Ru(0001) with 1 ML of H in fcc hollow sites, reaction aniline → C6H6N* + H* (by C-H scission), A = 1.01 nm² per cell / r²SCAN+rVV10 (remark: not checked against measurements) / reaction energy (from the separated reactants to the adsorbed products, with the surface annealed): 1.18 eV
bare Mo(110), reaction AlMe2(OiPr) → AlMe(OiPr)* + Me* (AlMe2(OiPr) = isopropoxodimethylaluminium), 1.12 nm² cell / r²SCAN+rVV10 (remark: not checked against measurements) / reaction energy (from the separated reactants to the adsorbed products, with the surface annealed): -3.42 eV